Q: What does a learned potential, quasi-harmonic to first order, on a structure that the potential relaxed and DFT didn't give for LuFeB2 (space group Pnma)?
A: The thermal expansion coefficient along the c axis at room temperature from a machine-learned potential is 6.8 ppm/°C.

Q: What does HSE06 give for tetragonal Na4CO4 (space group I-42m)?
A: The calculated band-gap energy is 4.53 eV.

Q: What does r²SCAN+rVV10 give for triclinic ordered ReSe0.75S1.25 (space group P1)?
A: The V/N is 19.4 A^3/atom.

Task: estimate the r²SCAN+rVV10 result for hexagonal lutetium monotelluride (space group P6_3/mmc).
Answer: photon-energy span of the hyperbolic band 0.00 eV, chroma C* 26, CIELAB lightness 73, a* 7, CIELAB b* 25 and lowest principal plasma energy 2.65 eV

Q: What does r²SCAN, from the optical spectrum give for Ta2BS2 (space group P-3m1) (wavelength: 633, thickness: 10)?
A: The free-carrier plasma frequency ωp is 4.13 eV.

Task: estimate the r²SCAN+rVV10 result for tetragonal sodium tetraiodoaluminate (space group I-4).
Answer: frequency of the lowest-lying optic mode at the zone centre 23 cm⁻¹ and maximum zone-center phonon frequency with LO-TO splitting 357 cm⁻¹

Task: estimate the r²SCAN+rVV10 result for alpha-terbium metaborate (remark: without LO-TO splitting).
Answer: highest optical phonon frequency at Γ 1466 cm⁻¹

Q: What does r2SCAN give for monoclinic Lu3Ni4Ir2B3 (space group C2)?
A: The calculated band-gap energy is 0.00 eV.

Q: What does r2SCAN give for tetragonal Be3ZnPo4 (space group I-42m)?
A: The magnetic moment is 0.00 μ_B/atom.

Task: estimate the r2SCAN result for hexagonal YRh3B2 (space group P6/mmm).
Answer: formation energy -0.77 eV per atom

Q: What does optB86b-vdW give for hexagonal Bi2Ta3S6 (space group P6_3/mcm)?
A: The V/N is 22.5 A^3/atom.

Task: estimate the r²SCAN with spin-orbit coupling result for hexagonal tantalum monosulfide (space group P-6m2).
Answer: mean spin-splitting energy ⟨ΔE⟩ at EF (r²SCAN) 161 meV